Simulation summary

Calculations on CHCHCHCHC adsorbed on Pt(111) with rev-vdW-DF2 yield a d_min(C–Pt), adsorbate C to surface Pt of 1.97 Å, a maximum C-C bond length within the adsorbate of 1.47 Å and a longest C-H bond length in the adsorbate of 1.10 Å.